compound & space group & case & functional & remark & result \\
\hline
bare amorphous HfO2 & - & etch step CCl4(g) → CCl3 (near the surface, with no covalent bond to it) + Cl (on 1 Hf), where the CCl3 is held as a cation (CCl4 breaking its C-Cl bond), 1.19 nm² cell & transition-state theory on RPBE//r²SCAN+rVV10 & not checked against measurements; one patch of a glass that a learned potential made & log10(rate/s⁻¹) per free site, from the gas at 1 Torr and 250 °C -5.4; log10(rate/s⁻¹) per free site, from the gas at 1 Torr and 600 °C -2.3 \\
gas-phase dissociation SeMe(SiH3)⁻ (in loosely held pieces) → SeMe⁻ + SiH3 & - & - & ωB97M-V//ωB97X-D3(BJ) & not checked against measurements & fragmentation energy at 0 K 1.49 eV \\
GaAs & F$\bar{4}$3m & Si_As at the Ga core of the 30° Shockley partial dislocation, Burgers vector 1/6⟨112⟩, line along ⟨110⟩, glide plane (111), core structure: glide set, with its core atoms paired along the line, one defect per 16.0 Å of line & r2SCAN & this method missed its lab check in Si; includes the potential of a charged line, which depends on the cell & defect–dislocation interaction energy at defect charge q = -1, with attraction counted as positive 0.01 eV \\
gaseous Ta(OMe)2 & - & name: dimethoxotantalum & binary-encounter-Bethe (BEB) theory on Hartree-Fock orbitals with an ωB97M-V threshold & not checked against measurements; Hartree-Fock's electronic state may differ from DFT's; a ground state's spin is unsure & total cross section for ionization by electron impact at 8 eV 0.322 Å²; total cross section for ionization by electron impact at 10 eV 1.18 Å²; total cross section for ionization by electron impact at 12 eV 1.98 Å²; total cross section for ionization by electron impact at 15 eV 3.50 Å²; total cross section for ionization by electron impact at 20 eV 6.11 Å²; total cross section for ionization by electron impact at 30 eV 10.0 Å² \\
gas-phase dissociative ionization e⁻ + InF3(py) → InF3 + pyridine⁺ + 2 e⁻ & - & py: pyridine & B2GP-PLYP-D3(BJ)//ωB97X-D3(BJ) & not checked against measurements & thermochemical onset at 0 K 10.80 eV \\
CuCl2(001) & - & reaction Cu* + Cl* + HCOOH(g) → Cu(HCOO)* + HCl(g) at a top Cu atom (originally bonded to 4 Cl), 1.67 nm² cell & HSE06-D3(BJ)//r²SCAN+rVV10 & not checked against measurements; a lower magnetic state may exist & reaction energy ΔE for taking up the ligand 0.74 eV \\
V_O–NH complex near the a-SiO$_{2}$/a-InGaZnO$_{4}$ interface (model 2) & - & 1.7 Å into the amorphous SiO2 from interface 1 & HISS & one site in one model; the passivant doesn't stay bonded at the defect; includes a wider rearrangement of the stack; the same calculation in HSE06 missed its lab check & (+3/+2) charge transition level above the a-InGaZnO$_{4}$ VBM 1.15 eV \\
non-crystalline Si$_{3}$N$_{4}$ with 4.3 surface NH$_{2}$ and 4.3 surface NH per square nanometer & - & reaction N-H* + Hf(MeCp)2Me(OMe) → N-Hf(MeCp)2(OMe)* + CH4 (Hf(MeCp)2Me(OMe) = methoxo(methyl)bis(methylcyclopentadienyl)hafnium) at a full inhibitor layer of acetylacetone (enol) (bound by Hacac + NH2* → C5H7O2* + NH3; 3.4 per nm²), 1.16 nm² cell & ωB97M-V//r²SCAN+rVV10 & not checked against measurements; from a constrained structure, not a true saddle; its edge-sharing tetrahedra may be unusually reactive; one patch of a glass that a learned potential made; the slab has a lower form & transition-state energy relative to the separated reactants 7.04 eV; activation energy from the adsorbed state 7.96 eV; inhibitor-induced shift in transition-state energy (inhibited minus uninhibited surface, each at its best site) 7.07 eV \\